First-principles data

Task: estimate the r²SCAN result for a two-dimensional (2D) nanosheet of Ti-Bi compound TiBi (P4/nmm) (2 layers).
Answer: E_vac − E_F 4.34 eV

Q: What does MACE-MPA-0 (machine-learned potential) give for SnGeSi4N8 (Pm)?
A: The B_0 is 166 GPa.

Task: estimate the GGA-PBEsol result for the (11-20) surface plane of barium hafnium arsenide BaHfAs2 (R-3m) (6.0 Å film).
Answer: surface formation energy 0.97 J m-2

Task: estimate the mBJ result for the tin lead oxide Sn5PbO8 (P-1).
Answer: hole effective mass (harmonic mean over directions) 0.919 m₀